Calculated properties

crystal  space group  functional  result
Tl2PF6Cl  R-3m, #166  r²SCAN  occupation n_6s per Tl atom 1.9; band center ε_6s − E_VBM of occupied Tl states -2.81 eV; occupation n_6p per Tl atom 0.4; band center ε_6p − E_VBM of occupied Tl states -2.71 eV; occupation n_3p per P atom 0.8; band center ε_3p − E_VBM of occupied P states -7.80 eV
AlRh4Mg3Y16  R3m, #160  r²SCAN  occupation n_4d per Y atom 2.1; occupied Y 4d band center relative to the Fermi level -1.42 eV; occupation n_4d per Rh atom 8.4; occupied Rh 4d band center relative to the Fermi level -2.68 eV; occupation n_3p per Al atom 2.9; occupied Al 3p band center relative to the Fermi level -1.75 eV
InHf6Sb2  P-62m, #189  r²SCAN  occupation n_5s per Sb atom 1.4; occupied Sb 5s band center relative to the Fermi level -10.67 eV; occupation n_5p per Sb atom 3.6; occupied Sb 5p band center relative to the Fermi level -4.04 eV
ScMnSn  P-62m  r²SCAN  occupation n_5p per Sn atom 3.6; occupied Sn 5p band center relative to the Fermi level -2.91 eV
Ba6AsN2Br3  C2/m, #12  r2SCAN+rVV10  occupation n_5p per Ba atom 6.0; band center ε_5p − E_VBM of occupied Ba states -12.72 eV; occupation n_4s per As atom 1.8; band center ε_4s − E_VBM of occupied As states -8.39 eV; occupation n_4p per As atom 4.9; band center ε_4p − E_VBM of occupied As states -0.48 eV
C14H15ClHg2I2N2OS  P-1, #2  r2SCAN+rVV10  occupation n_2p per N atom 3.6; band center ε_2p − E_VBM of occupied N states -4.50 eV; occupation n_1s per H atom 0.7; band center ε_1s − E_VBM of occupied H states -5.71 eV; occupation n_5d per Hg atom 9.9; band center ε_5d − E_VBM of occupied Hg states -5.75 eV
LiClO4  Pnma, #62  r²SCAN  occupation n_3p per Cl atom 1.4; band center ε_3p − E_VBM of occupied Cl states -7.41 eV; occupation n_2p per O atom 4.7; band center ε_2p − E_VBM of occupied O states -2.83 eV
Ir2Ba3H12  P-3m1, #164  r²SCAN  occupation n_5p per Ba atom 6.0; band center ε_5p − E_VBM of occupied Ba states -11.41 eV; occupation n_5d per Ir atom 8.2; band center ε_5d − E_VBM of occupied Ir states -1.07 eV; occupation n_1s per H atom 1.3; band center ε_1s − E_VBM of occupied H states -2.20 eV
MoV15  Cmmm, #65  r²SCAN  occupation n_3d per V atom 4.0; occupied V 3d band center relative to the Fermi level -1.44 eV; occupation n_4d per Mo atom 5.5; occupied Mo 4d band center relative to the Fermi level -2.23 eV
BaBi4Cu3O12  Im-3  r2SCAN+U  occupation n_5p per Ba atom 5.9; occupied Ba 5p band center relative to the Fermi level -12.06 eV; occupation n_6s per Bi atom 1.4; occupied Bi 6s band center relative to the Fermi level -9.17 eV; occupation n_6p per Bi atom 1.2; occupied Bi 6p band center relative to the Fermi level -5.02 eV
Mn3PtS8  R-3m  r2SCAN+rVV10  occupation n_3d per Mn atom 5.2; band center ε_3d − E_VBM of occupied Mn states -3.41 eV; occupation n_5d per Pt atom 8.1; band center ε_5d − E_VBM of occupied Pt states -4.24 eV; occupation n_3p per S atom 4.5; band center ε_3p − E_VBM of occupied S states -3.10 eV
PbGeO3  R-3, #148  r²SCAN  occupation n_4p per Ge atom 1.0; band center ε_4p − E_VBM of occupied Ge states -4.51 eV; occupation n_2p per O atom 5.0; band center ε_2p − E_VBM of occupied O states -2.89 eV
Zr4AlC2Bi  P-6m2  r²SCAN  occupation n_6s per Bi atom 1.7; occupied Bi 6s band center relative to the Fermi level -11.82 eV; occupation n_6p per Bi atom 3.4; occupied Bi 6p band center relative to the Fermi level -3.72 eV
FeZnSb2  P-3m1  r²SCAN  occupation n_3d per Fe atom 6.8; occupied Fe 3d band center relative to the Fermi level -2.96 eV; occupation n_3d per Zn atom 10; occupied Zn 3d band center relative to the Fermi level -7.79 eV; occupation n_5s per Sb atom 1.8; occupied Sb 5s band center relative to the Fermi level -9.72 eV
C12H20Cl2PtS2  P21/c, #14  r2SCAN+rVV10  occupation n_3p per Cl atom 5.5; band center ε_3p − E_VBM of occupied Cl states -2.16 eV
double perovskite NbScBa2O6  -  r²SCAN  occupation n_5p per Ba atom 5.9; band center ε_5p − E_VBM of occupied Ba states -10.39 eV; occupation n_3d per Sc atom 1.2; band center ε_3d − E_VBM of occupied Sc states -2.41 eV; occupation n_4d per Nb atom 2.6; band center ε_4d − E_VBM of occupied Nb states -3.28 eV